Calculated properties

Compound  Symmetry  Theory  Remark  ΔHf [eV atom⁻¹]
In3BP4  R3m, rhombohedral  AM05  doubtful: it includes the strain energy of another functional's geometry  0.06